DFT results

Calculations on an O atom (bonded to 1 In and 2 Ga; 2.79 Å from the defect) at an O vacancy holding one H (charge +1; as H on metal; the missing O was bonded to 2 In and 1 Ga; nearest metals Ga at 1.8 Å, In at 2.1 Å, In at 2.6 Å, In at 3.2 Å and In at 3.7 Å) in amorphous indium gallium zinc oxide with an atomic ratio of In:Ga:Zn = 3:1:1 with r²SCAN (remark: not checked against measurements; a learned potential made the glass; without the cell's charged background, about 0.2 eV higher per unit of positive charge; with the core hole its sign may differ) yield an O 1s BE shift (initial state only) vs. mean O BE of the defect-free film of -0.24 eV and an O 1s BE shift (initial state only, same atom, defective minus pristine) of 0.10 eV. Calculations on an O atom (bonded to 3 In; 2.70 Å from the defect) at an O vacancy (charge +2; the missing O was bonded to 3 In; nearest metals In at 2.4 Å, In at 2.5 Å, Zn at 2.8 Å, In at 3.2 Å and In at 3.4 Å) in amorphous In-Zn oxide (In:Zn = 2:1) with r²SCAN (remark: not checked against measurements; a learned potential made the glass; without the cell's charged background, about 0.2 eV higher per unit of positive charge; with the core hole its sign may differ) yield an O 1s BE shift (initial state only) vs. mean O BE of the defect-free film of 0.06 eV and an O 1s BE shift (initial state only, same atom, defective minus pristine) of 0.29 eV. Calculations on an O atom (bonded to 1 In and 2 Ga; 3.44 Å from the defect) at an O vacancy (charge 0; the missing O was bonded to 2 In and 1 Ga; nearest metals In at 1.6 Å, Ga at 1.8 Å, In at 2.7 Å, Ga at 3.0 Å and Ga at 3.3 Å) in In-Ga-O in the amorphous phase (In:Ga at. ratio 1:2) with r²SCAN (remark: not checked against measurements; a learned potential made the glass; with the core hole its sign may differ) yield an O 1s BE shift (initial state only) vs. mean O BE of the defect-free film of -0.13 eV and an O 1s BE shift (initial state only, same atom, defective minus pristine) of -0.01 eV. With r²SCAN, we obtain for an O atom (neighbours Ga at 1.86 Å (which has 4 O), Ga at 1.90 Å (4 O), Zn at 2.05 Å (4 O), Zn at 2.10 Å (4 O)) in amorphous indium gallium zinc oxide with an atomic ratio of In:Ga:Zn = 1:3:6 (non-defective cell, melt-quench realization 8) (remark: not checked against measurements; a learned potential made the glass) an O 1s BE shift (initial state only) vs. mean O BE of the defect-free film of 1.15 eV. Calculations on an O atom (bonded to 3 Ga; 3.51 Å from the defect) at an O vacancy holding one H (charge -1; as H on metal; the missing O was bonded to 3 Ga; nearest metals Ga at 1.4 Å, Ga at 1.5 Å, Ga at 2.6 Å, Ga at 2.8 Å and Ga at 3.4 Å) in a-Ga2O3 with r²SCAN (remark: not checked against measurements; a learned potential made the glass; the structure isn't a minimum in HSE06; metals trap two of the electrons; without the cell's charged background, about 0.2 eV higher per unit of positive charge; with the core hole its sign may differ) yield an O 1s BE shift (initial state only) vs. mean O BE of the defect-free film of -0.36 eV and an O 1s BE shift (initial state only, same atom, defective minus pristine) of -0.51 eV. With r²SCAN, we obtain for an O atom (bonded to 4 In; 3.00 Å from the defect) at interstitial H (charge -1; as a hydroxyl; nearest metals In at 2.5 Å, In at 2.6 Å, In at 2.8 Å, In at 2.9 Å and In at 3.3 Å) in amorphous In2O3 (remark: not checked against measurements; a learned potential made the glass; it may ionize in a larger cell; metals trap two of the electrons, and in HSE06 such forms are almost never as stable as charge +1; without the cell's charged background, about 0.2 eV higher per unit of positive charge; with the core hole its sign may differ) an O 1s BE shift (initial state only) vs. mean O BE of the defect-free film of 0.26 eV and an O 1s BE shift (initial state only, same atom, defective minus pristine) of 0.27 eV. Calculations on an O atom (bonded to 3 In and 1 Ga; 3.17 Å from the defect) at interstitial H (charge -1; as H on metal; nearest metals In at 1.8 Å, In at 2.1 Å, Ga at 2.7 Å, In at 3.2 Å and Ga at 3.4 Å) in In-Ga-O in the amorphous phase (In:Ga at. ratio 1:1) with r²SCAN (remark: not checked against measurements; a learned potential made the glass; usually not the lowest form at this charge; includes a lasting rearrangement of the glass; without the cell's charged background, about 0.2 eV higher per unit of positive charge; with the core hole its sign may differ) yield an O 1s BE shift (initial state only) vs. mean O BE of the defect-free film of -0.21 eV and an O 1s BE shift (initial state only, same atom, defective minus pristine) of 0.17 eV. Calculations on an O atom (bonded to 1 Ga and 3 Zn; 3.70 Å from the defect) at interstitial H (charge -1; as a hydroxyl; nearest metals Zn at 2.5 Å, Zn at 2.7 Å, Zn at 2.8 Å, Zn at 2.8 Å and Ga at 3.0 Å) in amorphous indium gallium zinc oxide with an atomic ratio of In:Ga:Zn = 1:1:4 with r²SCAN (remark: not checked against measurements; a learned potential made the glass; metals trap two of the electrons, and in HSE06 such forms are almost never as stable as charge +1; without the cell's charged background, about 0.2 eV higher per unit of positive charge; with the core hole its sign may differ) yield an O 1s BE shift (initial state only) vs. mean O BE of the defect-free film of -0.04 eV and an O 1s BE shift (initial state only, same atom, defective minus pristine) of 0.04 eV.